ScTe (P63/mmc, hexagonal), (11-20) facet, 8.1 Å thick film; HISS; calculated band gap: 0.0 eV
Cu3Sn (I4/mmm), (100) surface, 3.8 Å film; r2SCAN+SOC; calculated band gap: 0.0 eV; vs measured: bulk Cu3Sn (phase not stated): band gap = 0 eV (a metal, no gap)
Mg2Si (Pnma), (001) surface, 12.0 Å film; HISS; calculated band gap: 0.0 eV; vs measured: bulk Mg2Si (cubic, Fm-3m): band gap = 0.77 eV
Cs3K2AuAs2 (R-3m, rhombohedral), (11-20) facet, 6.0 Å thick film; DFT (PBEsol) (remark: doubtful: the gap is so narrow that the bands may be crossed or inverted); calculated band gap: 0.0 eV
AlGaGeO5 (Cmc21, orthorhombic); hybrid DFT (HSE06); calculated band gap: 5.3 eV
CaLaSe2 (I41/amd, tetragonal), (001) facet, 8.9 Å thick film; HISS; calculated band gap: 0.0 eV
Pb3Sn2S3Se2 (I4mm, tetragonal), (110) facet, 11.8 Å thick film; sX-LDA; calculated band gap: 1.4 eV
BaCaAs2 (P-6m2); hybrid DFT (HSE06); calculated band gap: 0.5 eV
IrPTe (Pca21), (010) surface, 18.2 Å film; hybrid DFT (HSE06); calculated band gap: 1.3 eV
CaAuZn3 (I4mm, tetragonal), (100) facet, 8.1 Å thick film; DFT (r2SCAN); calculated band gap: 0.0 eV
NbPt3Al2 (P4/mmm, tetragonal), (101) facet, 10.9 Å thick film; hybrid DFT (HSE06); calculated band gap: 0.0 eV
SbAlTe3 (P-1, triclinic), (100) facet, 8.1 Å thick film; WC; calculated band gap: 1.1 eV